Formula & Case & Functional & Remark & Result \\
\hline
elementary step *Rh(acac)2 → *Rh(acac) + *acac on the Rh(100) facet & acac: acetylacetonate & optB88-vdW//rev-vdW-DF2 & this method puts whole depositions too far uphill & ΔE_rxn (species adsorbed separately) -0.08 eV \\
reaction HCOOH* → HCO* + OH* on Ru(0001) precovered with 1.3 cod per nm² & 1.59 nm² cell, cod: 1,5-cyclooctadiene & optB88-vdW//rev-vdW-DF2 & not checked against measurements & ΔE_rxn (species adsorbed separately) -0.49 eV \\
CF3* → CF2* + F* on Ir(100) & - & r2SCAN+rVV10//rev-vdW-DF2 & not checked against measurements & ΔE_rxn (species adsorbed separately) -0.49 eV \\
reaction AlH(CH3)2* → AlH(CH3)* + CH3* on Al/Ni-terminated NiAl(110) precovered with 1.2 iPr-amd per nm² & 1.64 nm² cell, iPr-amd: N,N'-diisopropylacetamidinate & optB88-vdW//rev-vdW-DF2 & this method puts whole depositions too far uphill & ΔE_rxn (species adsorbed separately) 0.37 eV \\
conversion of adsorbed H2O and adsorbed fluorine into adsorbed HF and adsorbed OH on Pt(111) & - & rev-vdW-DF2 & not checked against measurements & ΔE_rxn (species adsorbed separately) 0.10 eV \\
the reaction NO* → N* + O* on Al-terminated D023-ZrAl3(110) & - & RPBE//rev-vdW-DF2 & not checked against measurements & ΔE_rxn (species adsorbed separately) -3.39 eV \\
non-crystalline La2Si2O7 & reaction Si-O + HF → Si-F + H-O of one molecule with one Si-O bond, arithmetic mean across 3 typical bonds & r2SCAN on r2SCAN+rVV10 geometries & the same calculation in r2SCAN+rVV10 missed its lab check on reaction energies; a learned potential made the glass; the search is unsure in glasses with a metal; many such bonds gave no path; at some sites the attacked bond doesn't fully break & Δ_rE relative to the infinitely separated molecule and glass, negative if exoergic 0.35 eV \\
C2H4* dissociation to CH2CH* + H* on the Ti5Si3(0001) surface exposing both Si and Ti & - & r2SCAN+rVV10//rev-vdW-DF2 & not checked against measurements; run without spin, with rev-vdW-DF2's change with spin added; the program warned about an electronic state & ΔE_rxn (species adsorbed separately) -1.12 eV \\